[r²SCAN+rVV10] RbFe2Se3 (Cmcm): theoretical direct gap Eg^dir = 1.27 eV
[r²SCAN] Rb2BaCr2O8 (R-3m): theoretical direct gap Eg^dir = 3.48 eV
[r²SCAN] CuGaCr4S8 (F-43m): theoretical direct gap Eg^dir = 0.96 eV
[r²SCAN] MgHgO2 (R-3m): theoretical direct gap Eg^dir = 2.86 eV, theoretical band gap with SOC = 2.27 eV
[r²SCAN+rVV10] BiCuO2 (P2_1/m): theoretical direct gap Eg^dir = 1.35 eV, theoretical band gap with SOC = 0.91 eV
[r²SCAN] PdSO4 (C2/c): theoretical direct gap Eg^dir = 1.47 eV
[r²SCAN] LiTiO(AsO4) (Pnma): theoretical direct gap Eg^dir = 3.92 eV
[r²SCAN] Sr2FeH6 (Fm-3m): theoretical direct gap Eg^dir = 1.92 eV